Simulation summary

formula  space group  case  method  remark  result  experimental value
HfReSe4  P2/m  at 4 GPa  LAK  -  average DOS within approximately ±0.2 eV of the Fermi level 0.431 states/eV per atom  -
hexagonal close-packed Zn  -  -  PBEsol+SOC  -  average DOS within approximately ±0.2 eV of the Fermi level 0.184 states/eV per atom; average Fermi velocity 14.52 10⁵ m/s  -
InGa<sub>2</sub>Sb<sub>2</sub>As  No. 156  -  RPBE  -  average DOS within approximately ±0.2 eV of the Fermi level 0.069 states/eV per atom  -
FeCo<sub>2</sub>Ni  No. 123  on the lattice of FePt2Ni  vdW-DF-C09  -  average DOS within approximately ±0.2 eV of the Fermi level 1.239 states/eV per atom; average Fermi velocity 2.749 10⁵ m/s; spin polarization near the Fermi level -73.61 %; maximum local spin moment 2.928 Bohr magnetons  -
layered perovskite Sr2MoO4  I4/mmm  -  PBE  -  average DOS within approximately ±0.2 eV of the Fermi level 0.377 states/eV per atom  -
TiGe  No. 194  -  r2SCAN  -  average DOS within approximately ±0.2 eV of the Fermi level 0.255 states/eV per atom; average Fermi velocity 3.496 10⁵ m/s; G<sub>H</sub> 20.17 GPa; Hill-averaged Young's modulus 56.25 GPa; Poisson's ratio from the Hill-averaged bulk and shear moduli 0.394  -
BiCrS2Br2  Pmm2  +3.6% uniaxial strain along [010]  rev-vdW-DF2  -  average DOS within approximately ±0.2 eV of the Fermi level 0.259 states/eV per atom; spin polarization near the Fermi level 98.99 %; maximum local spin moment 3.019 Bohr magnetons; strain energy 6.502 meV/atom; uniaxial stress (+ tensile, − compressive) 2.282 GPa  -
AgGaTeSe  No. 6  -  r2SCAN  -  average DOS within approximately ±0.2 eV of the Fermi level 0.355 states/eV per atom  -
IrNiGeSi  Pmc21  +3.6% uniaxial strain along [001], other dimensions held  PBEsol  -  average DOS within approximately ±0.2 eV of the Fermi level 0.355 states/eV per atom; uniaxial stress (+ tensile, − compressive) 11.13 GPa  -
SrAuMnAs<sub>2</sub>  No. 119  -  optB88-vdW  -  average DOS within approximately ±0.2 eV of the Fermi level 0.258 states/eV per atom; spin polarization near the Fermi level 65.19 %; maximum local spin moment 3.714 Bohr magnetons  -
MnPtNi<sub>2</sub>  No. 47  -  PBEsol  not the ground state  average DOS within approximately ±0.2 eV of the Fermi level 1.427 states/eV per atom; average Fermi velocity 2.109 10⁵ m/s; maximum local spin moment 3.125 Bohr magnetons; intraband plasma frequency ω<sub>p</sub> (isotropic average) 5.018 eV; product of resistivity and electron mean free path, averaged over directions 6.496 10⁻¹⁶ Ω m²  -
Ba<sub>2</sub>TiNbS<sub>6</sub>  No. 164  -2.4% uniaxial strain along [1-100]  r2SCAN  doubtful  average DOS within approximately ±0.2 eV of the Fermi level 0.101 states/eV per atom  -
FeSi-type MnSi  -  -  PBEsol  -  average DOS within approximately ±0.2 eV of the Fermi level 0.617 states/eV per atom; spin polarization near the Fermi level -50.03 %; maximum local spin moment 1.129 Bohr magnetons  ordered moment = 0.4 μB (B20, for Mn, approximate, low-temperature helical phase)
Au<sub>2</sub>InSb  No. 123  -  PBE  doubtful  average DOS within approximately ±0.2 eV of the Fermi level 0.362 states/eV per atom  -
NbWAsP<sub>3</sub>  No. 8  -1.2% biaxial strain in the (001) plane  r2SCAN  -  average DOS within approximately ±0.2 eV of the Fermi level 0.356 states/eV per atom  -
Re<sub>6</sub>PbGeC<sub>2</sub>  No. 123  -  PBE  -  average DOS within approximately ±0.2 eV of the Fermi level 0.979 states/eV per atom  -